DFT results

| formula | symmetry | system | theory | remark | result |
|---|---|---|---|---|---|
| Sn3Pb2Si | No. 156 | - | HSE06 hybrid DFT | - | density of states within about 0.4 eV of the Fermi level 0.126 states/eV per atom |
| Fe2CoPd9 | No. 123 | - | optPBE-vdW | - | density of states within about 0.4 eV of the Fermi level 1.139 states/eV per atom; spin polarisation near the Fermi level -53.50 %; largest spin moment on one atom 3.195 μB |
| Hf5TiRh8In2 | No. 10 | -1.2% (100) biaxial strain | DFT (PBEsol) | - | density of states within about 0.4 eV of the Fermi level 0.747 states/eV per atom; energy relative to the unstrained cell 4.083 meV/atom; mean in-plane stress, positive in tension -3.252 GPa |
| Ga2AlNAs2 | No. 156 | - | BEEF-vdW | - | density of states within about 0.4 eV of the Fermi level 0.106 states/eV per atom |
| Sr2TiRuO6 | No. 139 | - | DFT (PBEsol) | - | density of states within about 0.4 eV of the Fermi level 0.302 states/eV per atom; spin polarisation near the Fermi level -37.69 %; largest spin moment on one atom 1.135 μB |
| TaS3 | No. 11 | - | HSE06+D3(BJ) | doubtful | density of states within about 0.4 eV of the Fermi level 0.193 states/eV per atom |
| IrC4N2H4Br2 | No. 65 | - | rVV10 | doubtful: a missing or small moment may come from starting with too little spin, or none | density of states within about 0.4 eV of the Fermi level 0.248 states/eV per atom |
| NbW3S2Se6 | No. 187 | - | rev-vdW-DF2 | - | density of states within about 0.4 eV of the Fermi level 0.210 states/eV per atom |
| CrSn2 | No. 140 | - | r2SCAN meta-GGA | - | density of states within about 0.4 eV of the Fermi level 0.672 states/eV per atom |
| Ti6C3N2 | No. 12 | -2% (010) biaxial strain | optPBE-vdW | - | density of states within about 0.4 eV of the Fermi level 0.363 states/eV per atom; energy relative to the unstrained cell 13.53 meV/atom; mean in-plane stress, positive in tension -10.04 GPa |
| Nb3VCr2Co2 | Cmcm | - | r2SCAN+rVV10 | - | density of states within about 0.4 eV of the Fermi level 0.873 states/eV per atom; energy relative to the I4mm order -15.69 meV/atom |
| NbWSe5 | P21/m | +1.6% biaxial strain in the (100) plane | GFN1-xTB (tight binding) | - | density of states within about 0.4 eV of the Fermi level 0.463 states/eV per atom; energy relative to the unstrained cell 4.281 meV/atom; mean in-plane stress, positive in tension 2.169 GPa |